Calculated properties

ωB97M-V//r²SCAN+rVV10 with a CCSD(T) cluster correction gives the reaction O-H* + PCl3 → O-PCl2* + HCl on amorphous SiO2 with 4.1 OH per nm² (1.45 nm² cell) (remark: r2SCAN+rVV10 missed its lab check on barriers; one patch of a glass that a learned potential made; the slab has a lower form) an E_TS − E(separated reactants) of 1.02 eV.